ZrNb2CN2 in C2/m, Sc substituting for Zr, 1 in 5 by r²SCAN => a 5.518 Å, lattice parameter b 9.498 Å, unit-cell edge length c 3.189 Å, average distance from the impurity site to the 6 nearest atoms 2.251 Å, relative change in volume per atom -0.596 %
CdZn3S3Se in R3m, #160 by r²SCAN => a 7.903 Å, unit-cell edge length c 9.631 Å
PtPdNi2Si3Ge in Pm by GGA-PBEsol => density 8.804 g/cm³, mean nearest-neighbour distance 2.342 Å, a 5.396 Å, lattice parameter b 3.439 Å, unit-cell edge length c 5.851 Å, lattice angle β of the conventional cell 90.05 deg
MnSeO4 in Cmcm, #63 by r²SCAN => E_f -1.2 eV per atom
WReO6 in Fm-3m, Nb substituting for W, 1 in 4 by r²SCAN (remark: doubtful) => substitution energy E_sub -1.2 eV
MoO3-II by GLLB-SC (remark: doubtful) => hole effective mass (harmonic mean over directions) 1.931 mₑ
BC8 Ge by rVV10 => DOS within ~0.4 eV of EF 0.222 states/eV per atom
Bi2Te3 in R-3m, #166, two-dimensional crystal, 3 layers thick by HSE => CBM depth below vacuum 4.4 eV [experiment: Bi2Te3 (R-3m): electron affinity 5.2 eV]
(11-20) Si3Ge2Sn surface in P3m1, #156, 8.1 Å film with H-terminated surfaces by r²SCAN => IP 4.7 eV
InP, (110) film, about 8 Å thick by PW91 => CBM depth below vacuum 4.0 eV
(100) TaPtSi2 surface in Pmn21, #31, film thickness 7.0 Å by GGA-PBEsol => IP 4.6 eV
VW2Ge3Si3 in Cm, #8, Al_Si (next to 2 Ge, 3 Si, 2 V and 3 W), on 1 of 9 sublattice sites by GGA-PBEsol => a 12.57 Å, lattice parameter b 3.238 Å, unit-cell edge length c 8.031 Å, average distance from the impurity site to the 10 nearest atoms 2.657 Å, relative change in volume per atom 0.674 %
CsFeS2 in Imm2, #44, P_S (6-fold site), on 1 of 16 sublattice sites by r2SCAN+rVV10 => net magnetic moment of the simulation cell (spin only) 1 μB, maximum local spin moment 3.269 μB
Cu2As in P4/nmm, #129 by GGA-PBEsol => E_f 0.0 eV per atom
(010) ordered Ga0.5Al1.5S3 surface in Cm, #8, film thickness 3.6 Å by GGA-PBEsol => mean nearest-neighbour distance 2.210 Å, vertical distance between the film's topmost and bottommost nuclei 3.391 Å, shortest interatomic distance 2.178 Å
(10-10) PdNiSi surface in P-62m, #189, film thickness 21.1 Å by GGA-PBEsol => electron work function 4.8 eV